Crystal	Space group	Method	Remark	Calculated band gap [eV]
tetragonal Li2CePrO2Se2	P4mm, #99	DFT-r2SCAN	4f levels left out	0.80
Cu3VTe2Se2	Cmm2	DFT-HSE06	-	1.25
Y4GeTe2S	P2/m	DFT-HSE06	-	0.00
orthorhombic BaY2ZnO5	Pnma, #62	DFT-HSE06	-	4.71
monoclinic CH3NH3SnBr3	Pm, #6	DFT-HSE06	-	1.27
Ca2MgSn8	P4/mmm	DFT-r2SCAN	-	0.00
SrCrTeO6	P312	DFT-HSE06	-	2.92
trigonal Rb3AgCu2Cl8	P-3m1, #164	r2SCAN+rVV10	-	0.00